| formula | space group | functional | volume [Å³ per atom] |
|---|---|---|---|
| MgMn2S4 | Fd-3m | DFT (LDA) | 16.6 |